Q: What does r²SCAN+U+rVV10 give for tungsten tetrachloride (WCl4) (C2/m)?
A: The spin moment of W is 1.21 μB.

Task: estimate the DFT (LDA) result for Td-tungsten ditelluride.
Answer: spin moment of W 0.00 μB

Task: estimate the DFT-PBE result for W10O29 (P2/m).
Answer: spin moment of W 0.00 μB

Q: What does r²SCAN+D4 give for monoclinic tungsten dioxide?
A: The spin moment of W is 0.00 μB.